{"formula": "hexagonal GeO2", "case": "oxygen-site fluorine, net spin 0 μB at charge +1 and 1 μB at charge 0", "xc": "HISS", "remark": "one charge is never the lowest (negative U)", "generalized coordinate change ΔQ, charge states +1/0 [amu^½ Å]": 6.68, "peak atomic displacement for the +1/0 charge-state pair [angstrom]": 0.78}
{"formula": "diamond (C)", "case": "defect pair of a substitutional sulfur impurity and hydrogen at an interstitial site, charge 0, spin 1/2, about Cs symmetry, nucleus: C with 3 C at 1.51 to 1.54 Å and 1 S at 1.78 Å, 1.78 Å from the atom with the most spin", "xc": "DD-PBE0 on HSE06 geometries", "A_iso(¹³C) [MHz]": 144, "¹³C anisotropic hyperfine parameter b (A∥ = a + 2b) [MHz]": 9.49, "Voronoi spin population of the atom [electrons]": 0.086}
{"formula": "Si-C bond oxidation of SiF3-CH2SiH3 (cluster model for SiC or SiCO) by aqueous peroxyacetic acid", "case": "3 further explicit waters, etchant at 1 mol/L, multistep oxidation", "xc": "LC-ωPBE-D3(BJ)/SMD//B3LYP-D4", "remark": "this method missed its lab check", "ΔG of the reactant complex vs. separated reactants (25 °C) [kJ mol⁻¹]": 24.5, "Gibbs energy of the first transition state relative to the separated reactants (2 Si-O bonds form and H transfer, 25 °C) [kJ/mol]": 80.0, "ΔGIM relative to the sum of the isolated reactants (adduct intermediate, T = 25 °C) [kJ mol⁻¹]": 42.7, "Gibbs energy of the second transition state relative to the separated reactants (C-O forms, Si-C breaks and O-O breaks, 25 °C) [kJ/mol]": 147.3, "Gibbs free energy change from the separated reactants to the product complex at 25 °C [kJ mol⁻¹]": -286.3}
{"formula": "hydrogen-passivated (2×1) reconstruction of the germanium (001) surface, outside the reaction site", "case": "reaction SiH3CH3(g) → SiH2CH3* + H* (dissociative adsorption; SiH2CH3 goes to the Ge atom and H to the Sn atom) at the two atoms of one dimer (bare Ge and bare Sn), 2.56 nm² cell", "xc": "r2SCAN+rVV10", "remark": "this method missed its lab check on barriers", "activation energy from the adsorbed state [eV]": 0.97, "apparent activation energy (TS relative to the separated reactants) [eV]": 0.46, "reverse reaction barrier [eV]": 1.87, "effective energy barrier (largest climb from any state to any later state on the path) [eV]": 0.97}
{"formula": "amorphous phase of Zr2Al2O7", "case": "one Ar atom, at one cell's lowest site, centred 2.23 Å from the nearest atom of the undisturbed glass, closest contact Ar to O 2.58 Å, at rest", "xc": "r2SCAN+rVV10", "remark": "a learned potential made the glass; bonds of the glass change", "Ar Bader charge [e]": -0.03, "max. atomic displ. (host atoms) [angstrom]": 0.75, "glass strain energy [eV]": 0.47}
{"formula": "zinc-blende GeSi", "case": "silicon-site rhodium, ordered model, neutral, 1 unpaired electron, 1e20 defects/cm³", "xc": "PBEsol (partly with r2SCAN force constants) + T-matrix and Boltzmann transport", "remark": "the same calculation in r2SCAN missed its lab check; leaves out scattering by the defect's spin or reorientation; rough, as its electronic state depends on the k-points; the real, disordered material conducts heat much less well", "average phonon-defect scattering rate at 0.5 THz [ns⁻¹]": 0.34, "average phonon-defect scattering rate at 1 THz [ns⁻¹]": 14, "average phonon-defect scattering rate at 1.5 THz [ns⁻¹]": 310, "average phonon-defect scattering rate at 2 THz [ns⁻¹]": 140, "average phonon-defect scattering rate at 3 THz [ns⁻¹]": 82, "average phonon-defect scattering rate at 4 THz [ns⁻¹]": 87}
{"formula": "amorphous Ga-Zn oxide (Ga:Zn = 5:1)", "case": "O atom (neighbours Ga at 1.81 Å (which has 4 O), Ga at 1.83 Å (4 O), Zn at 2.08 Å (5 O); 2.68 Å from the defect) at an O vacancy (charge 0; the missing O was bonded to 3 Ga; nearest metals Ga at 1.6 Å, Ga at 1.7 Å, Ga at 2.3 Å, Ga at 3.2 Å and Ga at 3.3 Å), 1 eV broadening, energy scale calibrated to ZnO's measured peak", "xc": "LAK with a full core hole on r2SCAN geometries", "remark": "such values missed their lab check; a learned potential made the glass; includes a lasting rearrangement of the glass", "O K-edge onset energy (σ = 0.25 Mb) [eV]": 531.95, "center of mass of the O K-edge XAS spectrum between 528 and 548 eV [eV]": 539.14, "position of the 1st of 4 absorption peaks at the O K edge [eV]": 534.5, "O K-edge photoabsorption peak location (no. 2 of 4) [eV]": 538.0, "E_peak (O K-edge absorption, peak 3 of 4) [eV]": 540.0, "energy of the 4th of 4 peaks in the oxygen K-edge X-ray absorption spectrum [eV]": 547.1}
{"formula": "IrAl", "sg": "Pm-3m", "case": "Sn migration by the vacancy mechanism, on Al's site, paired with a vacancy of Al", "xc": "optB86b-vdW on r2SCAN geometries", "remark": "the same calculation in r2SCAN missed its lab check; an upper bound", "Q at fixed vacancy concentration [eV]": 1.57}
{"formula": "bare anatase TiO2(101)", "case": "reaction NH3 → NH2* + H* (dissociative adsorption), 1.16 nm² cell", "xc": "rev-vdW-DF2//r2SCAN+rVV10", "remark": "not checked against measurements", "binding energy of the reactant to the surface (negative if bound) [eV]": -1.17, "relative energy of the product (non-interacting reactants taken as zero) [eV]": 0.04, "reaction energy from the separated reactants to the product, at the best site found [eV]": -0.03}
{"formula": "GaAs", "sg": "F-43m, #216", "case": "Mn on Ga's site at the antiphase boundary on (110), after sliding sideways from the ideal structure, charge -1, relative to its site in the bulk", "xc": "PBEsol on rescaled r2SCAN geometries (VASP)", "remark": "not checked against measurements; the reference site may not be converged", "segregation energy at a site with 1 gallium and 3 arsenic neighbours, 0.9 Å from the fault centre [eV]": 0.366, "relative energy of the site adjacent to 4 arsenic atoms at a distance of 3.0 Å from the middle of the fault [eV]": -0.084}
{"formula": "pristine AlN (10-10) facet", "case": "surface Al atom (bonded to 3 N, and to C of the adsorbate; 0.1 Å above the adsorbate-free surface's top heavy atom) beside reacted AlMe2(OiPr) (split into C4H10AlO (on Al and N) and CH3 (on Al)), coverage 0.59 per nm²", "xc": "PBEsol ΔSCF on r2SCAN+rVV10 geometries", "remark": "its lab check passed, but had no case like this; other products may be lower", "XPS chemical shift of Al 2p3/2 from the substrate component [eV]": -0.05}
{"formula": "amorphous oxide with a metal composition of In:Ga:Zn = 3:1:1", "case": "Zn atom (bonded to 4 O; 2.51 Å from the defect) at interstitial H (charge -1; as a hydroxyl; nearest metals Zn at 2.5 Å, In at 2.6 Å, In at 2.6 Å, Ga at 2.6 Å and In at 2.9 Å)", "xc": "r²SCAN", "remark": "not checked against measurements; a learned potential made the glass; metals trap two of the electrons, and in HSE06 such forms are almost never as stable as charge +1; includes a lasting rearrangement of the glass; without the cell's charged background, about 0.2 eV higher per unit of positive charge; with the core hole its sign may differ", "initial-state contribution to the Zn 1s binding energy shift from the average over Zn atoms in the defect-free film [eV]": -0.23, "initial-state Zn 1s core-level shift (CLS) from the same atom's binding energy in the pristine structure [eV]": 0.27}
{"formula": "Au", "sg": "Fm-3m, #225", "case": "Ga on Au's site at the 1/2⟨110⟩ 60° dislocation, Burgers vector 1/2⟨110⟩, line along ⟨110⟩, glide plane (111), one defect per 8.7 Å of line", "xc": "PBEsol", "remark": "the same calculation in r2SCAN missed its lab check in other metals", "binding energy to the dislocation (positive = attractive) [eV]": 0.18}
{"formula": "elementary step SiCl2* → SiCl* + Cl* on the Si termination of Mo3Si(110) at 11.8 nm⁻² O precoverage", "case": "1.35 nm² cell", "xc": "harmonic transition-state theory on RPBE//rev-vdW-DF2", "remark": "the layer has a lower arrangement that the search missed; the saddle has no imaginary mode on a rigid slab; the surface itself rearranges; the layer rearranges into a higher form than its reference, and a lower one may exist; any barrier to entering the layer is left out", "log10(reaction probability per collision from the gas) at 300 °C, site blocking by the layer ignored": -1.8}
{"formula": "Nb", "case": "helium interstitial migration, path: the lowest for long-range travel", "xc": "r²SCAN", "remark": "an unconfirmed saddle; the same calculation in PBEsol missed its lab check", "hydrostatic component of the migration elastic dipole, saddle vs orientation-averaged minimum, positive for lattice expansion [eV]": 0.40}
{"formula": "an extra Mo atom in amorphous Ta3N5", "case": "Fermi level at mid-gap", "xc": "r²SCAN", "remark": "not checked against measurements; a learned potential made the glass", "thermodynamically stable charge state [e]": 6}